{"compound": "CoMgO2", "space_group": "Pmn21", "method": "rigid-ion Morse (force field)", "remark": "not the ground state; without LO-TO splitting", "highest optical phonon frequency at Γ [1/cm]": 615}
{"compound": "Al2Ni2PtRu", "space_group": "P4mm", "method": "GGA-PBE", "ρλ along the c-axis [10⁻¹⁶ Ω m²]": 14.26}